When Fe₆MnPdB₄ (Amm2) is calculated with r²SCAN, the average nearest-neighbor distance around Pd (CN = 15) is 2.578 Å.